Calculations on monoclinic BiMn2VO7 (space group Cm) (+2% biaxial strain in the (001) plane) with DFT (PBE) (remark: doubtful) yield a harmonic average of the effective mass of holes over crystal directions of 1.425 mₑ.
With DFT (PBEsol), we obtain for monoclinic LiNbO3 (space group C2/m) (+1.6% uniaxial strain along [100], other dimensions held) (remark: doubtful) a harmonic average of the effective mass of holes over crystal directions of 1.499 mₑ.
With DFT-LDA, we obtain for realgar (AsS) (space group P2_1/c) (+5.4% shear strain between [010] and [001]) a harmonic average of the effective mass of holes over crystal directions of 1.191 mₑ.
With r²SCAN+rVV10, we obtain for monoclinic ordered Mg0.5Zn0.5SiN2 (space group Pc) (at 20 GPa) a harmonic average of the effective mass of holes over crystal directions of 1.087 mₑ.
Calculations on tetragonal AgScO2 (space group I4_1/amd) with DFT (PBEsol) (remark: doubtful: the gap is so narrow that the bands may be inverted) yield a harmonic average of the effective mass of holes over crystal directions of 1.246 mₑ.
With DFT (PBE), we obtain for PbZn4S5 (space group R3m) a harmonic average of the effective mass of holes over crystal directions of 0.563 mₑ.
Calculations on TiSi2O6 (space group C2) (on the lattice of Si2GeO6) with rev-vdW-DF2 yield a harmonic average of the effective mass of holes over crystal directions of 1.961 mₑ.
With SCAN, we obtain for rhombohedral CaCN2 (space group R-3m) (-2.4% uniaxial strain along [11-20]) a harmonic average of the effective mass of holes over crystal directions of 0.848 mₑ, a total energy per atom referenced to zero strain of 2.096 meV/atom and a uniaxial normal stress (compression negative) of -2.077 GPa.
Calculations on an atomically thin sheet of ZrSSe with DFT (PBEsol) yield a harmonic average of the effective mass of holes over crystal directions of 0.191 mₑ.
With r2SCAN meta-GGA, we obtain for orthorhombic La2LuAl3O9 (space group Cmmm) (at 1.5 GPa) a harmonic average of the effective mass of holes over crystal directions of 0.878 mₑ.
Calculations on beta-NaS (space group P63/mmc) (+1% biaxial strain in the (0001) plane) with DFT (PBEsol) (remark: doubtful) yield a harmonic average of the effective mass of holes over crystal directions of 0.908 mₑ.
With r²SCAN+rVV10, we obtain for an atomically thin sheet of AgBP2S6 (+1.5% biaxial strain in its plane) a harmonic average of the effective mass of holes over crystal directions of 0.783 mₑ, a total energy per atom referenced to zero strain of 3.382 meV/atom and a mean normal membrane stress (tension positive) of 1.076 N/m.
With optB88-vdW, we obtain for scheelite-type HfGeO4 (+6.75% shear strain between [100] and [001]) (remark: doubtful) a harmonic average of the effective mass of holes over crystal directions of 1.311 mₑ.
With DFT-LDA, we obtain for rhombohedral SrGa2TiO6 (space group R32) (remark: doubtful) a harmonic average of the effective mass of holes over crystal directions of 1.907 mₑ.
Calculations on monoclinic AlNbO4 (space group C2/m) (-0.5% uniaxial strain along [100]) with RPBE (remark: doubtful) yield a harmonic average of the effective mass of holes over crystal directions of 3.193 mₑ.
Calculations on a sheet of MoSeTe with DFT (PBEsol) yield a harmonic average of the effective mass of holes over crystal directions of 0.815 mₑ.
Calculations on orthorhombic Pb2LaNbO6 (space group Pmm2) with r2SCAN meta-GGA (remark: doubtful) yield a harmonic average of the effective mass of holes over crystal directions of 0.930 mₑ.
Calculations on monoclinic ordered Si0.5Ge0.5 (space group C2/c) (at 1 GPa) with MS2 yield a harmonic average of the effective mass of holes over crystal directions of 0.195 mₑ.
With DFT (PBEsol), we obtain for monoclinic ordered Ge0.5Si0.5O2 (space group P2_1/c) (+0.75% uniaxial strain along [001]) a harmonic average of the effective mass of holes over crystal directions of 1.273 mₑ, a total energy per atom referenced to zero strain of 0.428 meV/atom and a uniaxial normal stress (compression negative) of 2.396 GPa.
With mBJ+SOC, we obtain for cubic ordered Sn0.25Si0.75C (space group P-43m) a harmonic average of the effective mass of holes over crystal directions of 0.673 mₑ.
With DFT (PBE), we obtain for rhombohedral LiBiO3 (space group R-3c) (remark: doubtful) a harmonic average of the effective mass of holes over crystal directions of 2.774 mₑ.
Calculations on orthorhombic SnSi2O6 (space group C222) with DFT (PBE) (remark: doubtful) yield a harmonic average of the effective mass of holes over crystal directions of 1.900 mₑ.
Calculations on orthorhombic GeSe2 (space group Ibam) with PBE+D3(BJ) (remark: doubtful) yield a harmonic average of the effective mass of holes over crystal directions of 0.460 mₑ.
Calculations on InGaAlN3 (space group Cc) with DFT (PBE) yield a harmonic average of the effective mass of holes over crystal directions of 0.443 mₑ.
With PBEsol+D3, we obtain for a sheet of GaTe (+1% uniaxial strain in its plane, at right angles to a shortest lattice vector) a harmonic average of the effective mass of holes over crystal directions of 0.322 mₑ.
With DFT (PBEsol), we obtain for Sr2ScNbO6 (space group C2/c) (remark: doubtful) a harmonic average of the effective mass of holes over crystal directions of 1.989 mₑ.
With DFT (PBEsol), we obtain for monoclinic ordered AgGa0.5Al0.5O2 (space group C2/m) (on the lattice of Na2GaAlO4) (remark: doubtful) a harmonic average of the effective mass of holes over crystal directions of 0.936 mₑ.
Calculations on orthorhombic GaAl6NAs6 (space group Imm2) with DFT (PBE) yield a harmonic average of the effective mass of holes over crystal directions of 0.215 mₑ.
Calculations on monoclinic WSSe (space group Cm) (-1.5% uniaxial strain along [010]) with vdW-DF-cx yield a harmonic average of the effective mass of holes over crystal directions of 0.793 mₑ, a total energy per atom referenced to zero strain of 2.977 meV/atom and a uniaxial normal stress (compression negative) of -3.402 GPa.
With DFT (PBEsol), we obtain for LiPSe2 (space group Cc) a harmonic average of the effective mass of holes over crystal directions of 0.327 mₑ.
Calculations on monoclinic ordered AlP0.5As0.5 (space group Cm) (+0.8% biaxial strain in the (001) plane) with DFT (PBE) yield a harmonic average of the effective mass of holes over crystal directions of 0.298 mₑ, a total energy per atom referenced to zero strain of 1.424 meV/atom and an average in-plane stress (σxx + σyy)/2 (tensile > 0) of 1.304 GPa.
Calculations on WMoS3Te (space group P3m1) (+1% biaxial strain in the (0001) plane) with PBE+D3(BJ) yield a harmonic average of the effective mass of holes over crystal directions of 0.780 mₑ, a total energy per atom referenced to zero strain of 2.782 meV/atom and an average in-plane stress (σxx + σyy)/2 (tensile > 0) of 2.475 GPa.